Calculated properties

When monoclinic Si2Te3 in C2/m, #12 (temperature: 300) is calculated with Boltzmann equation in r2SCAN+rVV10 (remark: relaxed again to a c axis 8% shorter than its try's), the mean lattice thermal conductivity at 300 K by the Boltzmann equation in r2SCAN is 1.02 W/(m K), the lattice thermal conductivity in its worst direction at 300 K by the Boltzmann equation in r2SCAN is 0.45 W/(m K), the ratio of the best direction's lattice thermal conductivity to the worst's at 300 K by the Boltzmann equation in r2SCAN is 3.02, the mean width of the phonons, as a share of their frequency, at 300 K by the Boltzmann equation in r2SCAN is 1.46 % and the share of the lattice thermal conductivity that is tunnelling between modes at 300 K by the Boltzmann equation in r2SCAN is 5.97 %.

When hexagonal TiNbB4 in P6/mmm, #191 (spin-orbit: if heavy) is calculated with r2SCAN, the logarithmic mean energy of the phonons that couple in r2SCAN, with any correction for spin-orbit coupling is 43.7 meV and the product of λ and the phonons' mean square energy in r2SCAN, with any correction for spin-orbit coupling is 958 meV².

When Sr8Bi6PaSbO24 in P-1 is calculated with HSE06, the magnetic moment is 0.0 μB/atom.

In the lab, WSe2 (P63/mmc) shows a bulk modulus of 72 GPa. We ran r2SCAN+rVV10 on 2H-WSe2 in P63/mmc and found that its bulk modulus is 52 GPa.

When TaPtAl in P63/mmc is calculated with r2SCAN (remark: without scattering by electrons; metallic, and in good metals electrons carry most of the heat; the lattice part leaves out scattering by electrons, so may be too high), the lattice thermal conductivity along a at 300 K by the Boltzmann equation in r2SCAN is 9.24 W/(m K), the lattice thermal conductivity along b at 300 K by the Boltzmann equation in r2SCAN is 9.24 W/(m K), the lattice thermal conductivity along c at 300 K by the Boltzmann equation in r2SCAN is 10.67 W/(m K), the mean lattice thermal conductivity with one isotope of each element at 300 K by the Boltzmann equation in r2SCAN is 9.74 W/(m K) and the lattice thermal conductivity in its best direction at 300 K by the Boltzmann equation in r2SCAN is 10.67 W/(m K).

We ran ensemble Monte Carlo (on r2SCAN's valleys corrected by HSE06) on LaAgOS in P4/nmm (bands: hse06, direction: fastest, kelvin: 300, field: 100, length: 50) and found that its maximum drift velocity of electrons is 1.33 10⁷ cm/s, its field at which electrons reach 90% of their maximum velocity is 170 kV/cm, its drift velocity of electrons at 100 kV/cm is 0.94 10⁷ cm/s, its mean energy of electrons at 100 kV/cm is 0.072 eV, its mean velocity of electrons over their first 50 nm at 100 kV/cm is 0.90 10⁷ cm/s and its electron mobility along the field by Monte Carlo is 140 cm²/(V s).

We ran r2SCAN on LiAsO3 in R3c and found that its magnetic moment is 0.0 μB/atom.

We ran r2SCAN with the gap of HSE06, with independent particles on half-Heusler HfRhSb in F-43m, #216 (gap: HSE06, wavelength: 248, period: 100, width: 30, height: 150) and found that its film's refractive index n at 248 nm is 3.54 and its film's extinction coefficient k at 248 nm is 2.31.

When hexagonal ScTe in P-6m2, #187 is calculated with r2SCAN+rVV10, the largest atomic moment is 0.46 μB, the magnetisation is 0.20 T, the size of the spin polarisation at Fermi level is 14 % and the lead of parallel spins over the best other order is 35 meV per magnetic atom.

When orthorhombic Y2Co3Al9 in Cmcm, #63 is calculated with r2SCAN, the shear modulus is 85 GPa and the Young's modulus is 206 GPa.

When rhombohedral Pd2Pb5Te2 in R-3m, #166 is calculated with r2SCAN, for the best-conducting or the mean polarisation, the energy of the lowest plasmon for the best-conducting or the mean polarisation is 13.39 eV.

We ran r2SCAN's bands fitted to HSE06's (with spin-orbit coupling) on tetragonal AuAlSi2As4 in I-4, #82 (temperature: 600, bands: hse06, carriers: electrons, doping: 19) and found that its band gap of the bands used, in HSE06 with spin-orbit coupling is 1.14 eV.

When orthorhombic TlCuHfS3 in Pnma, #62 is calculated with derived from AMSET without the carriers' screening of phonons (r2SCAN's bands fitted to HSE06's, with spin-orbit coupling), and from the phonons' Boltzmann equation (r2SCAN), the peak figure of merit with electrons at 900 K for the lattice scaled from 300 K is 0.98.

We ran r2SCAN on ZrAuAl in F-43m (temperature: 300) and found that its lattice thermal conductivity along c at 300 K by the Boltzmann equation in r2SCAN is 19.68 W/(m K).

We ran r2SCAN+rVV10 on the (411) surface of HgTe3 in Im-3m and found that its ionization potential is 4.9 eV.

When a (100)-oriented tetragonal Ag2BeSiS4 surface in I-4, #82 is calculated with r2SCAN, the surface energy is 0.6 J/m2.